purple gold (AuAl2) [Fm-3m], dissolved Sn, Δμ_i ≤ 0 and vacancy E_f ≥ 0 as the only bounds on the rich limits, no limits from other compounds / RPBE on r2SCAN geometries (remark: the same calculation in r2SCAN missed its lab check) / equilibrium E_a for Al-vacancy-assisted diffusion from the ground-state site, Au-rich: 1.39 eV / equilibrium activation energy for diffusion by the Al vacancy mechanism, relative to its most stable site (Al-rich limit): 2.01 eV
titanium trialuminide (TiAl3) [I4/mmm], dissolved Cd, Δμ_i ≤ 0 and vacancy E_f ≥ 0 as the only bounds on the rich limits, no limits from other compounds / r2SCAN (remark: this method missed its lab check; this route is in doubt) / equilibrium E_a for Al-vacancy-assisted diffusion from the ground-state site, Ti-rich: 2.80 eV / equilibrium activation energy for diffusion by the Al vacancy mechanism, relative to its most stable site (Al-rich limit): 3.38 eV